First-principles data

crystal & case & theory & remark & result \\
\hline
β-Si$_3$N$_4$(0001) with 6.0 OH/nm² and 6.0 NH/nm² & reaction O-[C3H9Si]* + MoCl5 → O-MoCl4* + [C3H9Si]Cl at a full inhibitor layer of (dimethylamino)trimethylsilane (bound by SiMe3(NMe2) + H* → SiC3H9* + C2H7N; 2.0 per nm²), slab cell with a surface area of 1.50 nm² & r2SCAN+rVV10 & not checked against measurements; the slab has a lower form & ΔE$_{rxn}$ (separated reactants → adsorbed products) -0.07 eV \\
Langmuir–Hinshelwood step Al(N(CH3)2)2* + TiI4* → Al(N(CH3)2)2I* + TiI3* on the Al-terminated Al3Ti(110) slab & - & r2SCAN+rVV10//rev-vdW-DF2 & this method puts whole depositions too far uphill; may include the slab's own magnetism & reaction energy with each species adsorbed separately -0.23 eV \\
transfer of one chlorine atom from adsorbed Al(N(CH$_3$)$_2$)Cl$_2$ to the Al/Ir-terminated IrAl(110) surface leaving adsorbed Al(N(CH$_3$)$_2$)Cl & - & RPBE//rev-vdW-DF2 & this method puts whole depositions too far uphill & reaction energy with each species adsorbed separately -0.05 eV \\
loss of a C atom from CCHCCHCHCC* to the Ru(0001) surface, leaving CCHCHCCHC* + C* & - & r2SCAN+rVV10//rev-vdW-DF2 & not checked against measurements & reaction energy with each species adsorbed separately -0.81 eV \\
AlH$_2$I(a) → AlH$_2$(a) + I(a) on the Mo(110) facet & - & r2SCAN+rVV10//rev-vdW-DF2 & this method puts whole depositions too far uphill; a bond is so stretched that an adsorbate may be little more than its pieces & reaction energy with each species adsorbed separately -0.20 eV \\
reaction SiClOC(CH3)(CHC(CH3)(O))* → acac* + SiCl* on Ni/Si-terminated NiSi(010) (axes b < a < c) & acac: acetylacetonate & r2SCAN+rVV10//rev-vdW-DF2 & not checked against measurements & reaction energy with each species adsorbed separately -0.31 eV \\
methylated a-SiO$_2$ representing SiOCH, with surface densities of 2.8 nm⁻² for Si-CH$_3$ and 1.4 nm⁻² for OH & reaction O-H* + Ru(dmpd)2 → O-Ru(dmpd)* + Hdmpd (Ru(dmpd)2 = bis(2,4-dimethylpentadienyl)ruthenium) at a full inhibitor layer of acetic acid (bound by AcOH + OH* → C2H3O2* + H2O; 0.7 per nm²), slab cell with a surface area of 1.45 nm² & r2SCAN+rVV10 & not checked against measurements; one patch of a glass that a learned potential made; the slab may have a lower form & ΔE$_{rxn}$ (separated reactants → adsorbed products) 1.69 eV; overall energy change of reaction from isolated reactants to isolated products 1.62 eV \\
cyclo[CH(SiCl$_2$)CHCHCHCH]* → Cp* + SiCl$_2$* (* = adsorbed) on Si-terminated tetragonal MoSi$_2$(112) & - & optB88-vdW//rev-vdW-DF2 & not checked against measurements; the surface itself rearranges & reaction energy with each species adsorbed separately 0.57 eV \\
the reaction SiH3F* → SiH2F* + H* on Ir(211) & - & r2SCAN+rVV10//rev-vdW-DF2 & not checked against measurements; a pose with a barely broken bond is lower & reaction energy with each species adsorbed separately -2.11 eV \\
bare W(110) & reaction Hf(NMe2)4 → Hf(NMe2)3* + NMe2* (Hf(NMe2)4 = tetrakis(dimethylamido)hafnium) at a full inhibitor layer of benzaldehyde (bound by benzaldehyde → C7H5O* + ½ H2; 2.0 per nm²), 1.48 nm² cell & optB88-vdW//r2SCAN+rVV10 & not checked against measurements; the inhibitors move aside, over an unknown barrier & ΔE$_{rxn}$ (separated reactants → adsorbed products) -1.54 eV \\
model ruthenium native oxide, disordered RuO$_2$ on Ru(0001), OH density 3.8 per nm² & reaction [C2H3O2]* + MoCl5 → Cl* + [C2H3O2]MoCl4* at a full inhibitor layer of acetic acid (bound by AcOH + OH* → C2H3O2* + H2O; 3.8 per nm²), less one molecule per cell,, slab cell with a surface area of 1.57 nm² & rev-vdW-DF2//r2SCAN+rVV10 & not checked against measurements; its electronic state is in doubt; one patch of a glass that a learned potential made; other bonds change too; the reference layer relaxed to a lower form & ΔE$_{rxn}$ (separated reactants → adsorbed products) -1.95 eV \\
the reaction SiH3Br* → SiH3* + Br* on Si-terminated C54-TiSi2(111) precovered with 17.6 Si per nm² & 1.36 nm² cell & r2SCAN+rVV10//rev-vdW-DF2 & not checked against measurements; the surface itself rearranges; the layer rearranges into a lower form than its reference; the layer has a lower arrangement that the search missed; the search may have missed a lower arrangement of the layer & reaction energy with each species adsorbed separately -1.60 eV \\